Formula; System; Theory; Remark; Activation energy for permeation, from the gas phase to the top of the easiest path through the glass (median of 5 cells) [eV]; Activation energy for diffusion, from the most stable site to the top of the easiest path through the glass (median of 5 cells) [eV]
a-SiOₓ (x = 1.5, Si44O66 model); one HF molecule; r²SCAN on r²SCAN+rVV10 geometries; "not checked against measurements; the glass is a bond-switching model; in some cells a lower path may be missing"; 0.20; 0.67
GeS2 (amorphous); one Xe atom; PBE0-D3(BJ) on r²SCAN+rVV10 geometries; "not checked against measurements; a learned potential made the glass; in some cells the barrier is only a lower bound for its path, or the top is approximate, as no saddle converged"; 0.68; 1.01